{"compound": "Lu2O6U", "space_group": "Immm", "system": "temperature: 300", "method": "HSE06", "BTE-predicted c-direction phonon thermal conductivity κ_ph at room temperature in HSE06 [W m⁻¹ K⁻¹]": 6.50}
{"compound": "CaLi2O4Si", "space_group": "I-42m", "system": "temperature: 300", "method": "HSE06", "BTE-predicted c-direction phonon thermal conductivity κ_ph at room temperature in HSE06 [W m⁻¹ K⁻¹]": 4.76}
{"compound": "alpha-O6P2Zn", "system": "temperature: 300", "method": "HSE06", "BTE-predicted c-direction phonon thermal conductivity κ_ph at room temperature in HSE06 [W m⁻¹ K⁻¹]": 6.57}
{"compound": "GeO6Si2", "space_group": "C2", "system": "temperature: 300", "method": "HSE06", "BTE-predicted c-direction phonon thermal conductivity κ_ph at room temperature in HSE06 [W m⁻¹ K⁻¹]": 6.81}
{"compound": "orthorhombic PdS2", "space_group": "Pbca", "system": "temperature: 300", "method": "HSE06+D3", "BTE-predicted c-direction phonon thermal conductivity κ_ph at room temperature in HSE06 [W m⁻¹ K⁻¹]": 5.21}
{"compound": "Na2S4SnZn", "space_group": "I-4", "system": "temperature: 300", "method": "HSE06", "BTE-predicted c-direction phonon thermal conductivity κ_ph at room temperature in HSE06 [W m⁻¹ K⁻¹]": 2.01}
{"compound": "GeS4Zn2", "space_group": "I-42m", "system": "temperature: 300", "method": "HSE06", "BTE-predicted c-direction phonon thermal conductivity κ_ph at room temperature in HSE06 [W m⁻¹ K⁻¹]": 17.05}
{"compound": "Ca3MoN4", "space_group": "Pmn21", "system": "temperature: 300", "method": "HSE06", "BTE-predicted c-direction phonon thermal conductivity κ_ph at room temperature in HSE06 [W m⁻¹ K⁻¹]": 12.45}